Q: What does r²SCAN give for Zn3PI3 in Pm (-3.6% uniaxial strain along [100])?
A: The lowest optical phonon frequency at Γ (imaginary shown as negative) is 37.00 cm⁻¹, the ε∞ (isotropic average) is 5.449 and the n∞ (orientational average) is 2.334.